Computed values

At the MACE-MPA-0 (machine-learned potential) level, TaNb₂Co₂Mo in Cmmm shows a heat of formation of 0.0 eV atom⁻¹.